Simulation summary

[r²SCAN] Ca3 Ni2 Sn4 [C2/m]: permittivity at 633 nm (ε1) = 1.5, permittivity at 633 nm (ε2) = 17
[r²SCAN] Y2Ir5Ga4 [Fmmm]: permittivity at 633 nm (ε1) = 0.04, permittivity at 633 nm (ε2) = 15
[r²SCAN] Er6 Ni2 Sn1 [Immm]: permittivity at 633 nm (ε1) = -2.1, permittivity at 633 nm (ε2) = 19
[r²SCAN] Ac1 B2 Co1 Fe1 [I-4m2]: permittivity at 633 nm (ε1) = 1.8, permittivity at 633 nm (ε2) = 16
[r²SCAN] Ag2 Al1 La8 [C2/m]: permittivity at 633 nm (ε1) = -12, permittivity at 633 nm (ε2) = 23
[r²SCAN] Ga3 La4 Ni1 [Pmm2]: permittivity at 633 nm (ε1) = -1.7, permittivity at 633 nm (ε2) = 24
[r²SCAN] Co1 Ga2 Pt1 [P4/mmm]: permittivity at 633 nm (ε1) = 1.4, permittivity at 633 nm (ε2) = 13
[r²SCAN] Ag1 Au1 Rh1 Y1 [Pmmm]: permittivity at 633 nm (ε1) = 1.0, permittivity at 633 nm (ε2) = 25
[r²SCAN] Au2 Sr1 Zn3 [P6/mmm]: permittivity at 633 nm (ε1) = -14, permittivity at 633 nm (ε2) = 12
[r²SCAN] Al4 Sc1 W2 [I4/mmm]: permittivity at 633 nm (ε1) = 0.85, permittivity at 633 nm (ε2) = 19
[r²SCAN] C2 Nb4 P1 Sb1 [P-6m2]: permittivity at 633 nm (ε1) = 1.6, permittivity at 633 nm (ε2) = 22
[r²SCAN] Al1 Hf1 Ni4 [F-43m]: permittivity at 633 nm (ε1) = -1.3, permittivity at 633 nm (ε2) = 19
[r²SCAN] C1 Mg1 Ti1 Zr2 [P4/mmm]: permittivity at 633 nm (ε1) = 5.4, permittivity at 633 nm (ε2) = 18
[r²SCAN] C1 Ta1 Ti2 Zn1 [P4/mmm]: permittivity at 633 nm (ε1) = 14, permittivity at 633 nm (ε2) = 23
[r²SCAN] Al4 Au3 Ca2 In1 [P-4m2]: permittivity at 633 nm (ε1) = -8.2, permittivity at 633 nm (ε2) = 14
[r²SCAN] Ca2Rh5Ga2Ge [P4/mbm]: permittivity at 633 nm (ε1) = 2.4, permittivity at 633 nm (ε2) = 18